Calculated properties

Task: estimate the r2SCAN result for a neutral iron-site vacancy (v_Fe) in Ta2VFe3 [P63/mmc, #194] (36-atom cell) (remark: doubtful).
Answer: density of states N(E) averaged over approximately EF ± 0.4 eV 0.855 states/eV per atom, near-EF spin polarization 20.18 %, total spin moment ms of the cell 30.67 μ_B and maximum local spin moment 2.430 μ_B